Ni3Pt7 (C2/m); DFT (r2SCAN); net spin moment: 0.49 Bohr magnetons per atom
rhombohedral Cd2O(OH)F (R-3m, No. 166), (0001) facet; HSE06, as a correction to r2SCAN+rVV10; IP (HSE06): 8.43 eV; hybrid-functional (HSE06) electron affinity at the most stable facet: 6.02 eV